amorphous SiO2 with 4.1 OH/nm², reaction O-H* + MoO2Cl2 → O-MoO2Cl* + HCl at a full inhibitor layer of 1,3-diisopropylimidazol-2-ylidene (bound by IiPr + H* → C9H17N2*; 0.7 per nm²), surface cell area 1.45 nm², p = 10 Pa
functional: transition-state theory on HSE06-D3(BJ)//r2SCAN+rVV10
remark: not checked against measurements; from a constrained structure, not a true saddle; one patch of a glass that a learned potential made; the slab has a lower form; with estimated vibrations
Arrhenius activation energy of the surface reaction starting from the adsorbed state at 400 °C: 1.00 eV
log10 of the surface reaction rate constant relative to the adsorbed state, k in s⁻¹, T = 400 °C: 5.8
log10 of the reactive sticking probability at 400 °C: -0.5

a-Si3N4 with an areal density of 4.3 per nm² for NH2 and 4.3 per nm² for NH, reaction NH2* + aniline → NHPh* + NH3, surface cell area 1.16 nm², p = 10 Pa
functional: transition-state theory on ωB97M-V//r2SCAN+rVV10
remark: r2SCAN+rVV10 missed its lab check on sticking probabilities; its edge-sharing tetrahedra may be unusually reactive; one patch of a glass that a learned potential made; the adsorbed and transition states count from slightly different forms of the surface; the slab has a lower form; with estimated vibrations
Arrhenius activation energy of the surface reaction starting from the adsorbed state at 250 °C: 1.90 eV
log10 of the surface reaction rate constant relative to the adsorbed state, k in s⁻¹, T = 250 °C: -6.7